Computed values

| Formula | Symmetry | System | Method | Result | expt. |
|---|---|---|---|---|---|
| orthorhombic ordered Sn$_{0.25}$Si$_{0.25}$Ge$_{0.5}$ | Pmm2 | - | HISS | calculated largest E$_g$ near the Fermi energy 0.677 eV; calculated highest occupied to lowest unoccupied eigenvalue gap 0.677 eV | - |
| wurtzite MgSe | P63mc | Bi substituting for Mg, 1 in 24 | DFT-PBEsol | calculated largest E$_g$ near the Fermi energy 1.647 eV; calculated highest occupied to lowest unoccupied eigenvalue gap 0.355 eV | undoped MgSe (zinc blende, F-43m): band gap = 4.05 eV (300 K) |
| zinc blende BePo | - | neutral antisite Po on the Be sublattice, 32-atom supercell | DFT-HSE06 | calculated largest E$_g$ near the Fermi energy 1.307 eV; calculated highest occupied to lowest unoccupied eigenvalue gap 0.000 eV | - |
| orthorhombic SrHfO$_3$ | Cmcm | Mg atom occupying a Sr lattice site (4-fold site), with 25% magnesium | DD-RSH-CAM | calculated largest E$_g$ near the Fermi energy 6.942 eV; calculated highest occupied to lowest unoccupied eigenvalue gap 6.942 eV | undoped SrHfO3 (cubic perovskite, Pm-3m): band gap = 6.1 eV |
| HfZr$_2$S$_6$ | - | Sb atom occupying a Hf lattice site in a sheet, 1 in every 4 substituted | DFT-HSE06 | calculated largest E$_g$ near the Fermi energy 0.965 eV; total spin magnetic moment of the cell 1 μ_B; highest spin moment of any atom 0.187 μ_B | - |
| orthorhombic GdPS | Pnma | Se atom occupying a S lattice site (site 2 of 2), 1 in every 16 substituted | Hartree-Fock | calculated largest E$_g$ near the Fermi energy 5.351 eV; calculated highest occupied to lowest unoccupied eigenvalue gap 5.351 eV | - |
| K4H2ClBr | P2/m | neutral H vacancy (site 2 of 2), 32-atom cell | DFT-PBEsol | calculated largest E$_g$ near the Fermi energy 2.264 eV; calculated highest occupied to lowest unoccupied eigenvalue gap 0.733 eV | - |
| Ga3AlP3As | Pmm2 | - | DFT-PBEsol | calculated largest E$_g$ near the Fermi energy 1.347 eV; calculated highest occupied to lowest unoccupied eigenvalue gap 1.347 eV | - |